Simulation summary

Q: What does RPBE give for a 3-atom Pt cluster on Cu(111) (lowest form found, unreacted with the surface) (remark: the same calculation in r2SCAN+rVV10 missed its lab check)?
A: The cluster binding energy per atom vs. separated adatoms on the surface (positive = bound) is 0.35 eV, the E_(N−1) + E1 − EN (adsorbed clusters and isolated adatom) is 0.70 eV, the E_form per atom (vs. bulk metal) is 0.65 eV and the per-atom atomization energy of the supported cluster, to free atoms and the bare surface is 4.18 eV.

Task: estimate the RPBE result for 2-atom Ru cluster on the Ag(111) surface (lowest form found, unreacted with the surface) (remark: the same calculation in r2SCAN+rVV10 missed its lab check).
Answer: cluster binding energy per atom vs. separated adatoms on the surface (positive = bound) 1.03 eV, E_(N−1) + E1 − EN (adsorbed clusters and isolated adatom) 2.05 eV, E_form per atom (vs. bulk metal) 2.99 eV and per-atom atomization energy of the supported cluster, to free atoms and the bare surface 2.98 eV

Q: What does LAK on r2SCAN geometries give for an In atom (bonded to 6 O; 3.78 Å from the defect) at interstitial H (charge -1; as H on metal; nearest metals Zn at 1.6 Å, In at 2.0 Å, Zn at 2.8 Å, Zn at 3.5 Å and Zn at 3.6 Å) in amorphous oxide with a metal composition of In:Ga:Zn = 2:1:2 (remark: such values missed their lab check, which had only other elements; a learned potential made the glass; usually not the lowest form at this charge)?
A: The ¹¹⁵In quadrupolar coupling constant C_Q is -263 MHz.

Q: What does optB88-vdW//r2SCAN+rVV10 give for the reaction Ru(chd)(CO)3 → Ru(chd)(CO)2* + CO* (Ru(chd)(CO)3 = tricarbonyl(1,3-cyclohexadiene)ruthenium) at a full inhibitor layer of butanethiol (bound by BuSH → C4H9S* + ½ H2; 5.7 per nm²) on clean Ru(0001) (1.57 nm² cell) (remark: not checked against measurements; a spectator ligand has slipped on or left its metal; the inhibitors move aside, over an unknown barrier)?
A: The reaction energy with the products still adsorbed, referenced to the separated reactants is 1.17 eV.

Q: What does ωB97X-D3(BJ) give for gaseous PbBr3⁻ (singlet, anion of: lead tribromide)?
A: The zero-point energy is 0.046 eV.

Q: What does ωB97M-V/SMD//B3LYP-D4 give for the aqueous cleavage of the Si-Si bond of Si(OH)3-SiH3 (a cluster model of silicon) by OH⁻ (2 further explicit waters, etchant at 1 mol/L, associative path) (remark: this method missed its lab check)?
A: The electronic energy of the pre-reaction complex with respect to the separated reactants is -85.5 kJ mol⁻¹, the electronic energy of TS1 (Si–O bond formation and H transfer) relative to the separated reactants is -43.9 kJ mol⁻¹, the electronic energy of INT1 (adduct) relative to the isolated reactants is -72.8 kJ mol⁻¹, the E_elec of the Si–Si cleavage transition state TS2 relative to the sum of the isolated reactant energies is -63.4 kJ mol⁻¹, the electronic energy of IM2 (bond cleaved, new group attached to the centre) with respect to the isolated reactants is -97.1 kJ mol⁻¹ and the third-step (H transfer) transition-state electronic energy relative to the reactants at infinite separation is -78.8 kJ mol⁻¹.

Task: estimate the r2SCAN ΔSCF result for C on N's site next to a vacancy of O in Si2N2O (Cmc21) (charge +1, atom: N with 3 Si at 1.65 to 1.77 Å, 2.7 Å from the defect) (remark: such values missed their lab check).
Answer: N 1s XPS chemical shift relative to the defect-free host 1.56 eV, N 1s initial-state CLS vs. defect-free bulk 1.71 eV and final-state term of the N 1s CLS (referenced to the defect-free bulk) -0.15 eV

Q: What does HSE06-D3(BJ)//r2SCAN+rVV10 give for the reaction [C4H10O3P]H* + MoCl5 → [C4H10O3P]MoCl4* + HCl at a full inhibitor layer of butylphosphonic acid (bound by BuPO3H2 + OH* → PC4H10O3* + H2O; 3.3 per nm²) on amorphous HfO2 with 6.7 OH/nm² (1.19 nm² cell) (remark: not checked against measurements; an unconfirmed saddle; one patch of a glass that a learned potential made)?
A: The apparent barrier (transition state vs. separated reactants) is 0.25 eV and the activation energy from the adsorbed state is 0.95 eV.

Task: estimate the rev-vdW-DF2//r2SCAN+rVV10 result for the reaction Mo(PhEt)2 → Mo(PhEt)* + PhEt (Mo(PhEt)2 = bis(ethylbenzene)molybdenum) on a-Si3N4 surface bearing 4.3 NH2 groups and 4.3 NH groups per nm² (1.16 nm² cell) (remark: r2SCAN+rVV10 missed its lab check on barriers; a lower path may exist; crowded by its periodic images; from a constrained structure, not a true saddle; its edge-sharing tetrahedra may be unusually reactive; one patch of a glass that a learned potential made; the slab has a lower form).
Answer: activation energy from the adsorbed state 1.78 eV

Q: What does r2SCAN with HSE06 band edges give for a Cr-for-In substitution in InAl7N8 (Cm) (an ordered alloy) (remark: less sure for a partly filled d or f shell; a charge may not be stable; an unsure finite-size correction; the host's gap may be too narrow; this method missed its lab check)?
A: The (3+/2+) thermodynamic transition level above the valence band edge is 0.16 eV and the (3+/2+) thermodynamic transition level below the conduction band edge is 4.37 eV.

Q: What does RPBE//r2SCAN+rVV10 give for the reaction Cl(g) → Cl(surface) on Cl-adsorbed NiSi(010) (0.9 atoms/nm² on the bare surface, Pnma setting with b shortest) (1.13 nm² cell) (remark: not checked against measurements; the starting surface has a lower form)?
A: The mean ΔE_rxn from zero up to this coverage is -3.36 eV.

Q: What does ωB97M-V//ωB97X-D3(BJ) give for the reactant complex of the gas-phase protolysis Al(CH3)3 + (CH3)3CNH2 → Al((CH3)3CNH)(CH3)2 + CH4 (singlet) (remark: not checked against measurements)?
A: The enthalpy relative to the separated reactants at 298 K is -109.2 kJ mol⁻¹.

Task: estimate the HSE06 result for interstitial Na in cubic Sc2O3 (Ia-3) (in the lowest form on its migration path) (remark: not checked against measurements).
Answer: relaxation volume ΔV_rel of the +1 charge state, Fermi energy at the valence band edge 7.3 Å3 and relaxation volume at charge +1, Fermi level at the bottom of the conduction band 8.6 Å3

Task: estimate the ωB97M-V//ωB97X-D3(BJ) result for gaseous Ni(OH)2 (name: dihydroxonickel).
Answer: spin multiplicity of the ground state 3

Task: estimate the DD-PBE0 on r2SCAN+rVV10 geometries result for TiO2:Y (rutile, 2 Y_Ti + 1 V_O in 8 f.u.) (lowest arrangement found, (001) film at -2% biaxial strain, space group Imm2) (remark: not checked against measurements).
Answer: theoretical E_gap 4.29 eV

Q: What does HSE06 give for an Al-for-Ti substitution in anatase titanium(IV) oxide (I4_1/amd) (with the pure elements as reservoirs) (remark: a hybrid suits this metal reservoir poorly; not checked against measurements)?
A: The E_form (EF at midgap) is 2.39 eV, the defect charge state q (EF at midgap) is -1 e and the E_f(q = -1, EF = E_VBM) is 4.23 eV.

Q: What does DD-r2SCAN give for the O vacancy paired with a Sn-for-Ga substitution in indium gallium zinc oxide (InGaZnO4) (P2/m) (with its cations ordered, on the O site with 1 Ga + 3 In neighbours at a mean 2.15 Å, net spin 0 μB at charge +3 and 1 μB at charge +2, in a metastable form at charge +2) (remark: one charge is never the lowest (negative U); the pair isn't bound at some charges)?
A: The ΔQ in the one-dimensional configuration coordinate diagram (+3/+2) is 7.89 amu^½ Å and the largest shift in atomic position between the relaxed +3 and +2 charge states is 0.63 angstrom.

Task: estimate the HSE06 ΔSCF on r2SCAN geometries result for Li on Al's site in wurtzite AlN (P63mc) (charge -2, atom: N with 3 Al at 1.81 to 1.82 Å and 1 Li at 2.02 Å, 2.0 Å from the defect) (remark: such values missed their lab check).
Answer: N 1s XPS chemical shift relative to the defect-free host -2.16 eV

Q: What does r2SCAN + SOC give for Hf2S (P63/mmc) (r2SCAN structure)?
A: The (ρ₀λ)_a, constant mean free path is 24.0 ×10⁻¹⁶ Ω m², the c-axis ρ₀λ figure of merit in the constant-mean-free-path approximation is 26.1 ×10⁻¹⁶ Ω m² and the resistivity times electron mean free path (same λ for all states, from the directional mean of the conductivity) is 24.6 ×10⁻¹⁶ Ω m².

Q: What does HSE06 on r2SCAN+rVV10 geometries give for Sc-doped wurtzite GaN with Sc on 4.17% of cation sites (stress-free, one quasi-random Ga46Sc2N48 cell, uniform polarization reversal through the layered hexagonal structure) (remark: not checked against measurements)?
A: The activation barrier for ferroelectric switching is 452.2 meV per formula unit.

Q: What does CCSD(T)//ωB97X-D3(BJ) give for the gas-phase reaction e + ReO2Br → ReO2 + Br⁺ + 2e (remark: not checked against measurements; some of this molecule's thresholds have a large triples correction)?
A: The thermochemical threshold at 0 K is 15.83 eV.

Task: estimate the r2SCAN-D4/SMD//B3LYP-D4 with 12 explicit outer waters result for the aqueous equilibrium [MoO2(C6H4O2)(OH)(H2O)]⁻ ⇌ [MoO3(C6H4O2)]²⁻ + H2O + H⁺ (ligand, in any protonation state: catecholate) (remark: the same calculation in ωB97M-V/SMD missed its lab check; the method's mean absolute error on like measurements is 2.6 log units).
Answer: pK_a at 25 °C 3.8

Task: estimate the r2SCAN + Boltzmann transport with a constant mean free path result for NbRh (P2/m) (r2SCAN structure, axes b < a < c) (remark: this method missed its lab check; the lattice has imaginary phonons at 295 K in one or more functionals).
Answer: Hall carrier concentration nH at 295 K (from the magnitude of the mean RH) 11.0 ×10²² cm⁻³ and Hall mobility per nanometre of carrier mean free path (T = 295 K) 0.730 cm²/Vs

Q: What does r2SCAN-D4/SMD//B3LYP-D4 give for Si–N bond cleavage in SiF3-NHSiH3 (a silicon nitride cluster model) by HF2⁻ with NH4⁺ in aqueous solution (3 further explicit waters, etchant at 1 mol/L, its parts already together, associative path) (remark: this method missed its lab check; no saddle was found, so a constrained structure stands in for it)?
A: The free energy of the Si–N bond-breaking transition state TS4 relative to the isolated reactants at 25 °C is -51.5 kJ mol⁻¹.